DFT results

At the DFT (r2SCAN) level, CaPt3O6 [C2/m] shows an aa component of the lattice thermal conductivity tensor at 300 K (BTE with r2SCAN force constants) of 22.57 W/(m·K), a b-axis κl at T = 300 K obtained by solving the BTE with the r²SCAN functional of 26.75 W/(m·K), a phonon thermal conductivity along the c axis at 300 K from r2SCAN Boltzmann transport calculations of 9.88 W/(m·K), a r2SCAN BTE mean free path Λ50 at 50% thermal conductivity accumulation at 300 K of 71.5 nm, a r2SCAN-BTE orientationally averaged lattice thermal conductivity at 300 K in the isotopically pure limit of 18.67 W/(m·K) and a four-phonon scattering fraction for heat-carrying modes at 300 K from the Boltzmann transport equation with r2SCAN of 5.7 %.

At the DFT-PBEsol level, the (30-31) delta-tungsten carbide surface shows a surface energy γ of 4.12 J m⁻². Experimentally, WC (P-6m2) has a mean surface energy of 2.8 J/m².

According to DFT (r2SCAN), RhTl3 [P4_2/mnm] has a crystallographic density Dx of 12.09 g/cm³, a decomposition energy ΔEd (compound minus competing phases) of 16 meV/atom, a cohesive energy of the solid of 2.92 eV atom⁻¹ and a density of states at the Fermi level of 0.603 per eV per atom.

At the r2SCAN+rVV10 level, Nb2MoO8 [Cmm2] shows a crystallographic density Dx of 5.20 g/cm³, a decomposition energy ΔEd (compound minus competing phases) of 5 meV/atom and a cohesive energy of the solid of 6.47 eV atom⁻¹.

According to DFT (r2SCAN), HfTa2C2 [R-3m] has a crystallographic density Dx of 14.13 g/cm³, a decomposition energy ΔEd (compound minus competing phases) of -4 meV/atom, a cohesive energy of the solid of 8.36 eV atom⁻¹ and a density of states at the Fermi level of 0.18 per eV per atom.

At the r2SCAN's bands fitted to HSE06's (with spin-orbit coupling) level, Hg3WO4 [C2/c] (temperature: 600, bands: hse06, carriers: holes, doping: 19) shows an Eg of the adopted band structure in HSE06 with spin-orbit interaction of 1.77 eV.

At the vdW-DF3-opt2 level, Na4Li2GeSbS2 [I4/mmm] shows a volume of 20.7 Å³ per atom.

According to r2SCAN, for the best-conducting or the mean polarisation, ScAlZr12N16 [P4/mmm] has an energy ħω_pl of the lowest plasma resonance (highest-conductivity or mean polarisation) of 1.85 eV.

At the r2SCAN+D4 level, 1T-SiTe2 [P-3m1] shows a volume of 28.1 Å³ per atom.

At the DFT (r2SCAN) level, K5AlO4 [Pca21] shows a formation enthalpy of -1.84 eV atom⁻¹.

According to r2SCAN, with independent particles, indium nitride [R3m] has a film extinction coefficient at 193 nm of 1.17 and a n (film, λ = 193 nm) of 2.11.

At the DFT (r2SCAN) level, MnFe [P4/mmm] shows a total magnetic moment per atom of 1.25 μB per atom.

According to r2SCAN with the gap of HSE06, with independent particles, half-Heusler ZrRuTe has a film extinction coefficient at 365 nm of 2.77 and a n (film, λ = 365 nm) of 4.51.

At the r2SCAN, without spin-orbit coupling, at 300 K level, ScSnS3 [R-3] shows an electron DOS mass of 3.28 m_0 and a hole density-of-states effective mass of 3.85 m_0.

At the r2SCAN+rVV10 level, the (001) Cs2InAsTe surface [Ima2] shows a surface energy γ of 0.26 J m⁻².

At the DFT (r2SCAN) level, Si5As3H3 [P63] shows a total magnetic moment per atom of 0.00 μB per atom.